monoclinic Sb4Se3S3 (space group C2/m) by PBEsol+D3 => E_form -0.33 eV/atom
monoclinic B4PN3 (space group Cm) by MACE-MPA-0 (machine-learned potential) => E_form -0.53 eV/atom